DFT results

We ran optB86b-vdW on r2SCAN geometries on a Ti substitutional on Si (Ti_Si) in Ni2Si (Pnma) (element-rich limits at μi = μi(pure element) or where a vacancy formation energy reaches zero, other compounds neglected) (remark: not checked against measurements) and found that its Ti impurity formation energy in the Ni-rich limit, referenced to bulk Ti is -1.16 eV and its Ti impurity formation energy in the Si-rich limit, referenced to bulk Ti is 0.45 eV. We ran DFT (r2SCAN) on interstitial Zn in NbB2 (P6/mmm) (remark: not checked against measurements; the ideal crystal is unstable in this method; it pushes an atom of B off its site) and found that its heat of solution of Zn from bulk zinc is 7.37 eV.